Calculated properties

- C15H20O4S in P-1, no. 2: r2SCAN+rVV10 m*_DOS (electrons) 6.7 m_0, effective conduction band density of states (300 K) 4.4e+20 per cm³, gap to the next-higher conduction band 0.14 eV, effective hole mass 21 m_0, m*_DOS,h 11 m_0, NV (300 K) 9.1e+20 per cm³
- GdYV2O8 in I-4m2, no. 119: r2SCAN m*_DOS (electrons) 0.79 m_0, effective conduction band density of states (300 K) 1.8e+19 per cm³, splitting between the lowest CB and the next like-spin CB 0.64 eV, spin splitting between the conduction band edges 0.06 eV, effective hole mass 4.6 m_0, m*_DOS,h 6.1 m_0
- K2BiPuO6 in Fm-3m: r2SCAN m*_DOS (electrons) 14 m_0, effective conduction band density of states (300 K) 1.3e+21 per cm³, splitting between the lowest CB and the next like-spin CB 0.00 eV, effective hole mass 1.8 m_0, m*_DOS,h 1.9 m_0, NV (300 K) 6.7e+19 per cm³
- KTa5O13 in Pbcm, no. 57: r2SCAN m*_DOS (electrons) 6.9 m_0, effective conduction band density of states (300 K) 4.5e+20 per cm³, gap to the next-higher conduction band 0.00 eV, effective hole mass 3.5 m_0, m*_DOS,h 5.4 m_0, NV (300 K) 3.2e+20 per cm³
- KNa3TcO5 in C2/m: r2SCAN m*_DOS (electrons) 7.4 m_0, effective conduction band density of states (300 K) 5e+20 per cm³, splitting between the lowest CB and the next like-spin CB 0.00 eV, effective hole mass 30 m_0, m*_DOS,h 12 m_0, NV (300 K) 1.1e+21 per cm³
- NaAgRuF6 in P-31c, no. 163: r2SCAN m*_DOS (electrons) 5.8 m_0, effective conduction band density of states (300 K) 3.5e+20 per cm³, splitting between the lowest CB and the next like-spin CB 0.00 eV, spin splitting between the conduction band edges 1.61 eV, effective hole mass 3.9 m_0, m*_DOS,h 2.5 m_0
- Ca2AlRuO6 in C2/m: r2SCAN m*_DOS (electrons) 10 m_0, effective conduction band density of states (300 K) 8.4e+20 per cm³, splitting between the lowest CB and the next like-spin CB 0.00 eV, effective hole mass 5.9 m_0, m*_DOS,h 9.6 m_0, NV (300 K) 7.4e+20 per cm³
- Bi2TeI in R-3m, no. 166: r2SCAN+rVV10 m*_DOS (electrons) 0.11 m_0, effective conduction band density of states (300 K) 9.3e+17 per cm³, gap to the next-higher conduction band 0.46 eV, effective hole mass 0.67 m_0, m*_DOS,h 3.0 m_0, NV (300 K) 1.3e+20 per cm³